Q: What does GGA-PBE give for tetragonal Nb<sub>2</sub>Ta<sub>2</sub>CN<sub>2</sub> (#119) (SL with (m, n) = (1, 1)) (remark: doubtful: it includes the strain energy of another functional's geometry)?
A: The E<sub>f</sub> is -0.8 eV atom⁻¹.

Q: What does EAM (force field) give for orthorhombic PtAg (#47) (SL with (m, n) = (3, 3))?
A: The cell volume per atom is 16 Å3/atom.

Q: What does HSE give for a sheet of Zn<sub>2</sub>PBr (2L, parallel orientation, Br eclipsing Br)?
A: The theoretical E<sub>g</sub>^dir is 0.957 eV.

Task: estimate the AM05 result for orthorhombic SbNbCS (#44).
Answer: N(E) within ~0.4 eV of E<sub>F</sub> 0.375 states/eV per atom

Task: estimate the r²SCAN result for rhombohedral K<sub>2</sub>SeBr<sub>3</sub>Cl<sub>3</sub> (#160) (SL with (m, n) = (1, 1)).
Answer: cell volume per atom 30 Å3/atom

Q: What does rev-vdW-DF2 give for trigonal ordered W<sub>0.5</sub>Mo<sub>0.5</sub>STe (#156)?
A: The directionally averaged hole effective mass (harmonic mean) is 0.941 m_e.

Task: estimate the SevenNet-0 (machine-learned potential) result for orthorhombic NiFe<sub>2</sub>Mn (#47).
Answer: cell volume per atom 12 Å3/atom

Q: What does GGA-PBEsol give for orthorhombic ordered InAl<sub>0.5</sub>Ga<sub>0.5</sub>AsBi (#25) (SL with (m, n) = (2, 2))?
A: The cell volume per atom is 30 Å3/atom.

Task: estimate the HSE result for a sheet of MoSSe (bilayer, parallel stacking, Se over S).
Answer: theoretical E<sub>g</sub>^dir 1.494 eV

Q: What does r2SCAN+D3(BJ) give for a sheet of Bi<sub>2</sub>Se<sub>2</sub>Te (bilayer, 180° twist, Se on top of Se)?
A: The bilayer E<sub>bind</sub> per unit area is 0.172 J/m2.

Q: What does r²SCAN give for a sheet of GeScSbSe<sub>4</sub> (remark: doubtful: it includes the strain energy of another functional's geometry)?
A: The E<sub>f</sub> is -0.5 eV atom⁻¹.

Task: estimate the r2SCAN+rVV10 result for a sheet of iron(II) bromide (bilayer, parallel stacking, Br over Fe).
Answer: magnetic moment per atom 1.3 μ_B/atom